At the r²SCAN level, the (11-20) surface of SrRuFeO6 [P312] (5.0 Å film) shows a magnetic moment of 0.44 μ_B/atom.

According to PBEsol+DMFT, rhombohedral LiVSe₂ [R3m] has a highest long-lived on-site d-electron moment in the paramagnetic (PM) phase of 0.158 μ_B and a maximum equal-time d-shell moment of 1.910 μ_B.

At the GGA-PBEsol level, the (100) face of tetragonal YbAg₂Si₂ [I4/mmm] (t_film = 4.1 Å) shows a work function of 4.07 eV.

At the GGA-PBEsol level, tetragonal Fe₃Pt₂Ni [P4/mmm] shows a volume of 12.6 Å³/atom.

At the GGA-PBEsol level, a neutral Cd vacancy (site 2 of 5) in Cd5ZnSTe5 [Pmm2] (24-atom cell) (remark: doubtful) shows a cell spin magnetic moment of 0.269 μ_B and a highest spin magnetic moment among all atomic sites of 0.033 μ_B.

At the SevenNet-l3i5 (machine-learned potential) level, the (010) surface of CrRh5 [Cmmm] (16.8 Å film) shows a surface energy γ of 2.07 J/m^2.

At the HSE level, the (10-10) face of trigonal NbMoCo₄ [P-3m1] (t_film = 12.1 Å) (remark: doubtful) shows a work function of 4.23 eV.

At the r²SCAN level, C substituting for N (next to 3 Hf and 3 Sc) in Sc2HfN3 [P-3m1] (1 in 12) shows a substitutional energy of 2.00 eV.